Simulation summary

| Compound | Case | Method | Remark | Result |
|---|---|---|---|---|
| hydroxylated (-111) face of monoclinic-phase HfO$_2$ with singly coordinated OH at 2.3 nm⁻² and bridging OH at 2.3 nm⁻² | band of the antisymmetric deformation of CH3 bonded to Si (4 modes per cell) at the reacting site after the step O-H* + SiMe2(NMe2)2 → O-SiMe2(NMe2)* + HNMe2, 1.3 nm² surface cell | r2SCAN+rVV10 | not checked against measurements; the product may have lower forms | infrared intensity (per cell, field normal to the surface) 2.1 km/mol |
| surface reaction CH$_3$N(CH)CCHN(CH$_2$)CH$_2$* → CH$_3$N(C)CCHN(CH$_2$)CH$_2$* + H* on the Ni-terminated δ-Ni$_2$Si(100) surface (axes b < a < c) | - | harmonic transition-state theory on rev-vdW-DF2 | this method missed its lab check on barriers | log10 of the forward rate constant in s⁻¹ (200 °C) 5.4; log10 of the forward rate constant in s⁻¹ (300 °C) 6.8; log10 of the forward rate constant in s⁻¹ (400 °C) 7.8; log10 of the backward rate constant in s⁻¹ (300 °C, per site at unit coverages) 9.9 |